Simulation summary

According to HSE06 hybrid DFT, the H-adatom–Mo-vacancy complex in a free-standing 2H-MoS2 monolayer (remark: such sites, shapes and spins missed their lab check) has a height of the H atom above the outermost atomic plane (q = 0) of 1.11 angstrom, a net Bader charge of H in the 0 charge state of 0.01 e, a μ_spin, net, at charge -1 of 0.0 μ_B, a minimum H–S distance for defect charge -1 of 1.35 angstrom, a height of the H atom above the outermost atomic plane (q = -1) of 1.08 angstrom and a net Bader charge of H in the -1 charge state of 0.00 e.